Calculated properties

Compound; Symmetry; Theory; Remark; Result
Ba₂P₂PoS₅; P1̄; r²SCAN+rVV10; the crystal is unstable; energy change ΔE on losing sulfur as a solid 0.87 eV per S atom
sulvanite Cu₃NbS₄; P4̄3m; r2SCAN; -; "energy change ΔE on losing sulfur as a solid 0.85 eV per S atom; mass of sulfur liberated in step 1 relative to initial sample mass 15.6 %"
RaBa₂TiS₅; I4/mcm; r²SCAN+rVV10; -; "energy change ΔE on losing sulfur as a solid 2.13 eV per S atom; mass of sulfur liberated in step 1 relative to initial sample mass 3.0 %"
KLa₂GaS₅; I4/mcm; r²SCAN+rVV10; the crystal is unstable; energy change ΔE on losing sulfur as a solid 0.86 eV per S atom
CdIn₂S₄; Fd3̄m; r2SCAN; -; "energy change ΔE on losing sulfur as a solid 1.26 eV per S atom; mass of sulfur liberated in step 1 relative to initial sample mass 6.8 %"
CsSnS₂; C2; r²SCAN+rVV10; the crystal is unstable; energy change ΔE on losing sulfur as a solid 0.68 eV per S atom
Ba₂Lu₂S₅; Cmc2₁; r²SCAN+rVV10; the crystal is unstable; energy change ΔE on losing sulfur as a solid 3.11 eV per S atom
perovskite SrHfS₃; Pnma; r2SCAN; the crystal is unstable; energy change ΔE on losing sulfur as a solid 2.15 eV per S atom
Sn2P2S6; P21/c; r²SCAN+rVV10; -; "energy change ΔE on losing sulfur as a solid 0.54 eV per S atom; mass of sulfur liberated in step 1 relative to initial sample mass 26.1 %"
ScInS₂; R3̄m; r2SCAN; the crystal is unstable; energy change ΔE on losing sulfur as a solid 1.02 eV per S atom
TlBiP2S6; P21; r²SCAN+rVV10; -; "energy change ΔE on losing sulfur as a solid 0.58 eV per S atom; mass of sulfur liberated in step 1 relative to initial sample mass 8.4 %"
Y₂Mg₂S₅; Cmcm; r²SCAN+rVV10; the crystal is unstable; energy change ΔE on losing sulfur as a solid 1.90 eV per S atom